First-principles data

With r²SCAN-D4//ωB97X-D3(BJ), we obtain for gaseous PCl2(OSiMe3) (name: dichloro(trimethylsiloxy)phosphine) (remark: not checked against measurements) a vertical IE of 9.35 eV, an adiabatic ionization potential of 8.56 eV, an adiabatic electron affinity (AEA) of 1.08 eV and a VDE (anion) of 3.06 eV. Calculations on gaseous Fe(allyl) (name: (allyl)iron) with PBE0-D3(BJ)//ωB97X-D3(BJ) (remark: not checked against measurements; a ground state's spin is unsure) yield a vertical IE of 6.71 eV, an adiabatic ionization potential of 6.63 eV, an electron affinity (vertical) of 0.65 eV and an adiabatic electron affinity (AEA) of 0.77 eV. With ωB97M-V//ωB97X-D3(BJ), we obtain for gaseous CoCl2(OMe2) (name: dichloro(dimethyl ether)cobalt) (remark: not checked against measurements) a vertical IE of 9.72 eV, an adiabatic ionization potential of 9.23 eV, an electron affinity (vertical) of 1.38 eV, an EA (adiabatic, anion made up of loosely associated fragments) of 1.88 eV and a negative-ion vertical detachment energy (ion made up of loosely held fragments) of 2.91 eV. With CCSD(T)//ωB97X-D3(BJ), we obtain for gaseous ClO (name: chlorine monoxide) (remark: not checked against measurements) a vertical IE of 10.92 eV, an electron affinity (vertical) of 2.07 eV and a VDE (anion) of 2.35 eV. With ωB97M-V//ωB97X-D3(BJ), we obtain for gaseous HNEtMe (name: ethylmethylamine) a vertical IE of 8.80 eV and an adiabatic ionization potential of 8.05 eV. With B2GP-PLYP-D3(BJ)//ωB97X-D3(BJ), we obtain for gaseous InOF (name: fluorooxoindium) (remark: not checked against measurements) a vertical IE of 10.20 eV, an adiabatic ionization potential of 9.98 eV, an electron affinity (vertical) of 1.09 eV, an adiabatic electron affinity (AEA) of 1.73 eV and a VDE (anion) of 3.05 eV. With ωB97M-V//ωB97X-D3(BJ), we obtain for gaseous SiMe3(dmp) (name: (3-dimethylaminopropyl)trimethylsilane) (remark: not checked against measurements) a vertical IE of 8.19 eV and an adiabatic ionization energy (rearranged cation) of 7.25 eV. With ωB97M-V//ωB97X-D3(BJ), we obtain for gaseous Al(CH2SiMe3)Cl2 (name: dichloro(trimethylsilylmethyl)aluminium) a vertical IE of 10.01 eV. With B2GP-PLYP-D3(BJ)//ωB97X-D3(BJ), we obtain for gaseous SnCl3(OiPr) (name: trichloro(isopropoxo)tin) (remark: not checked against measurements) a vertical IE of 10.62 eV, an electron affinity (vertical) of 0.90 eV, an adiabatic electron affinity (AEA) of 2.22 eV and a VDE (anion) of 3.52 eV. Calculations on gaseous Zn(OSiH3) (name: (siloxo)zinc) with CCSD(T)//ωB97X-D3(BJ) (remark: not checked against measurements) yield a vertical IE of 8.95 eV, an electron affinity (vertical) of 1.88 eV, an adiabatic electron affinity (AEA) of 2.10 eV and a VDE (anion) of 2.54 eV. Calculations on gaseous HfH(iPr)3 (name: hydridotriisopropylhafnium) with ωB97M-V//ωB97X-D3(BJ) (remark: not checked against measurements) yield a vertical IE of 8.37 eV and an adiabatic ionization energy (rearranged cation) of 7.34 eV. With ωB97M-V//ωB97X-D3(BJ), we obtain for gaseous PCl2(NHtBu) (name: (tert-butylamino)dichlorophosphine) (remark: not checked against measurements) a vertical IE of 9.40 eV, an EA (adiabatic, anion made up of loosely associated fragments) of 1.04 eV and a negative-ion vertical detachment energy (ion made up of loosely held fragments) of 3.92 eV.